[r2SCAN] amorphous ternary oxide containing indium and gallium in a mole ratio of 2 to 1, 108 O atoms, defect-free, melt-quenched sample 7 (remark: not checked against measurements; a learned potential made the glass): SD over atoms of the O 1s chemical shift (initial state) = 0.39 eV, lowest initial-state O 1s core-level shift (CLS) with respect to the mean binding energy = -0.86 eV, most positive initial-state O 1s chemical shift from the average binding energy of these oxygen atoms = 0.89 eV